Calculated properties

crystal	case	method	remark	result
reaction SiH3N(CH3)2* → SiH2N(CH3)2* + H* on Si-terminated IrSi(011) (axes b < a < c) precovered with 2.5 CH2CHCH2 per nm²	supercell area of 1.57 nm²	r²SCAN+rVV10//rev-vdW-DF2	the same calculation in rev-vdW-DF2 missed its lab check on clean surfaces' barriers; the layer rearranges into a higher form than its reference, and a lower one may exist; the clean surface's value is doubtful	ΔΔE_TS (covered − clean, each vs. gas phase) 1.31 eV
gas-phase dissociation LaH(iPr)2⁻ (rearranged) → La(iPr)2 + H⁻	-	ωB97M-V//ωB97X-D3(BJ)	not checked against measurements	reaction energy for dissociation at 0 K 2.60 eV